formula & system & functional & remark & 0 K thermochemical limit for the reaction [eV] \\
\hline
gas-phase dissociative ionization e⁻ + Ge(NHMe)(NEtMe) → Ge(NEtMe) + NHMe⁺ (rearranged) + 2 e⁻ & - & ωB97M-V//ωB97X-D3(BJ) & not checked against measurements & 9.22 \\
gas-phase dissociative electron attachment e⁻ + MoCp(OH)2 → Mo(OH)2 + Cp⁻ & - & r2SCAN-D4//ωB97X-D3(BJ) & not checked against measurements; a ground state's spin is unsure & 1.63 \\
gas-phase dissociative electron attachment e⁻ + Ta(NEt)H3 → Ta(NEt)H2 + H⁻ & - & B2GP-PLYP-D3(BJ)//ωB97X-D3(BJ) & not checked against measurements & 2.88 \\
gas-phase dissociative ionization e⁻ + HfCpF3 → HfF3 + Cp⁺ + 2 e⁻ & - & PBE0-D3(BJ)//ωB97X-D3(BJ) & not checked against measurements & 12.50 \\
gas-phase dissociative ionization e⁻ + Al(EtCp)Me2 → Al(EtCp)Me + CH3⁺ + 2 e⁻ & - & PBE0-D3(BJ)//ωB97X-D3(BJ) & not checked against measurements & 13.15 \\
gas-phase dissociative ionization e⁻ + AlMe(NH2)2 → Al(NH2)2 + CH3⁺ + 2 e⁻ & - & CCSD(T)//ωB97X-D3(BJ) & not checked against measurements & 13.44 \\
gas-phase dissociative electron attachment e⁻ + TiCpMe2 → TiMe2⁻ + Cp & - & B2GP-PLYP-D3(BJ)//ωB97X-D3(BJ) & not checked against measurements & 3.85 \\
gas-phase ion-pair process e⁻ + As(OH)2 → As(OH)⁺ + OH⁻ + e⁻ & - & CCSD(T)//ωB97X-D3(BJ) & not checked against measurements & 10.15 \\
electron-impact fragmentation of SiH3OO gas into the anion O2⁻ and the cation SiH3⁺ & parent molecule: silylperoxyl radical & PBE0-D3(BJ)//ωB97X-D3(BJ) & not checked against measurements & 9.83 \\
gas-phase dissociative attachment (e + B(SH)2 → SH⁻ + B(SH)) & - & B2GP-PLYP-D3(BJ)//ωB97X-D3(BJ) & not checked against measurements & 1.33 \\
Br⁻ + WBr⁺ ion-pair channel of gas-phase WBr2 under electron impact & - & B2GP-PLYP-D3(BJ)//ωB97X-D3(BJ) & not checked against measurements & 8.49 \\
gas-phase dissociative electron attachment e⁻ + SiCl2(NEt2) → SiCl(NEt2)⁻ + Cl & - & r2SCAN-D4//ωB97X-D3(BJ) & not checked against measurements & 2.60 \\